First-principles data

Compound, Space group, Method, Remark, Enthalpy of formation [eV/atom]
BaZrPd2Sb2, P-3m1, HSE06 hybrid DFT, doubtful: it includes the strain energy of another functional's geometry, -1.09
Cr6GaGe, Pm-3, DFT-LDA, doubtful: it includes the strain energy of another functional's geometry, -0.14
SrIn5O8, F-43m, LAK, doubtful: it includes the strain energy of another functional's geometry, -2.08
Ti4S2Se5Te, P3m1, r2SCAN+D3(BJ), -, -1.31
Ni3GeSi2, Pmm2, PET-OMat-S (machine-learned potential), doubtful, -0.35
Ca3Cu3As2Sb, P-62m, HSE06 hybrid DFT, doubtful: it includes the strain energy of another functional's geometry, -0.84
ScRhCoSi2, C2, r2SCAN meta-GGA, -, -0.90
Cd5SeTe4, I-4m2, SevenNet-l3i5 (machine-learned potential), -, -0.50